Calculated properties

crystal, symmetry, case, experimental value, method, remark, result
Na2CuAlP2, Ibam, -, -, HSE06 hybrid DFT, -, calculated least direct gap 2.16 eV
yttrium disulfide (YS2), P21/c, -, -, GGA-PBE, -, energy of formation -1.75 eV per atom
V8W5Os7, P4/mmm, -, -, r2SCAN meta-GGA, -, energy of formation -0.20 eV per atom
osmium(V) chloride (OsCl5), C2/m, -, -, r2SCAN meta-GGA, -, density 3.78 g/cm³; energy above competing phases -62 meV/atom; cohesive energy 3.05 eV/atom
NaMnAlAs2, Pmm2, -, -, r2SCAN meta-GGA, -, density 3.53 g/cm³; cohesive energy 3.28 eV/atom
KSrSb, P4/nmm, -, -, GGA-PBE, -, density 3.08 g/cm³; energy above competing phases -4 meV/atom; cohesive energy 2.49 eV/atom
Y2Cd6O9, P-31m, -, -, r2SCAN meta-GGA, -, volume 13.9 Å³ per atom
LiCoF6, R-3, -, -, r2SCAN+U, -, volume 11.0 Å³ per atom
AgRuF6, R-3, -, -, r2SCAN meta-GGA, -, volume 14.7 Å³ per atom
K2CoSiO4, I-4, -, -, r2SCAN meta-GGA, the magnetic order is undecided, net moment 0.00 μB per atom
K2Ag2TiS4, C222, -, -, r2SCAN+rVV10, -, volume 24.6 Å³ per atom
Lu5AgSe8, P-1, -, -, r2SCAN+rVV10, -, volume 25.5 Å³ per atom
SrSn2As2, R-3m, -, -, r2SCAN meta-GGA, -, net moment 0.00 μB per atom
MgB2O4, P21/c, -, -, r2SCAN meta-GGA, -, density 2.87 g/cm³; cohesive energy 6.34 eV/atom
TlPdF3, Pm-3m, transition: Néel, -, "r2SCAN linear response, Monte Carlo", -, Néel temperature by linear response 771 K
Hf6CuAu, Pm-3, -, -, r2SCAN meta-GGA, -, net moment 0.00 μB per atom
Ti2GeO6, C2/m, -, -, HSE06 hybrid DFT, -, net moment 0.00 μB per atom
MnCu4P2, P42/mnm, -, -, r2SCAN+rVV10, -, net moment 0.00 μB per atom
Mn3Cu4Au2Al3, P-3m1, -, -, r2SCAN meta-GGA, -, energy of formation -0.26 eV per atom
CoScAc2O6, Fm-3m, -, -, r2SCAN+U, -, energy of formation -3.24 eV per atom
MnHfO3, Pnma, -, -, r2SCAN+U, -, calculated band gap 3.98 eV
LiCo2, Fd-3m, -, -, GGA-PBE, -, largest atomic moment 1.69 μB; magnetisation 0.96 T; size of the spin polarisation at Fermi level 65 %; lead of parallel spins over the best other order 109 meV per magnetic atom
PbLuCuS3, Cmcm, -, "PbLuCuS3 (phase not stated): density 7.124 g/cm³ (orthorhombic, calculated from X-ray cell)", r2SCAN+rVV10, -, density 7.28 g/cm³; energy above competing phases -20 meV/atom; cohesive energy 4.80 eV/atom
Li2Ge(CN2)2, P-3m1, -, -, HSE06 hybrid DFT, -, calculated least direct gap 3.51 eV
In2IrO6, P42/mnm, -, -, r2SCAN meta-GGA, -, energy of formation -1.28 eV per atom
titanium monosulphide (TiS), P-6m2, -, "TiS (rhombohedral, high temperature form): density 4.5 g/cm³", r2SCAN meta-GGA, -, density 4.47 g/cm³; cohesive energy 5.47 eV/atom; states at Fermi level 0.146 per eV per atom
TaMn2, Fd-3m, spin-unpolarized, -, GGA-PBE, -, shear modulus 88 GPa; Young's modulus 238 GPa
CsNbS3, P63mc, -, -, r2SCAN+rVV10, -, volume 27.6 Å³ per atom
Li5V3O8, C2/m, -, -, r2SCAN+U, -, calculated band gap 1.01 eV
Tl2AgCoF6, Fm-3m, -, -, r2SCAN+rVV10, -, density 7.73 g/cm³; energy above competing phases -23 meV/atom; cohesive energy 3.78 eV/atom
SrCrO2, Cmcm, start: r²SCAN, -, spin-polarised G0W0 from r2SCAN, -, margin from the conduction edge up to the lowest empty d level by G0W0 from r2SCAN 0.15 eV
Zn4MnN4F, I-4, -, -, r2SCAN+rVV10, -, energy above competing phases -5 meV/atom